According to GGA-PBE, orthorhombic W3Ge2Si4 (Fmm2) has a unit-cell parameter a of 4.624 angstrom, a lattice constant b of 13.87 angstrom, a lattice parameter c of 8.009 angstrom, a calculated density of 10.46 g cm⁻³, a mean nearest-neighbor separation of 2.624 angstrom and a shortest interatomic distance of 2.611 angstrom. According to GGA-PBE, carbon incorporated on the phosphorus sublattice (C_P) in hexagonal ordered Hf0.5Ti0.5Sb0.5P0.5 (P63mc) (1 out of 8) has a unit-cell parameter a of 3.688 angstrom, a lattice parameter c of 12.96 angstrom, a doped-site bond distance d_avg, averaged over the 6 nearest neighbours of 2.286 angstrom and a lattice volume change on a per-atom basis of -1.833 %.